## Ag5Ba6 (space group Immm, #71)
r²SCAN results
optical reflectivity R at 450 nm: 45 %
optical reflectivity R at 550 nm: 28 %
optical reflectivity R at 633 nm: 23 %
optical reflectivity R at 650 nm: 30 %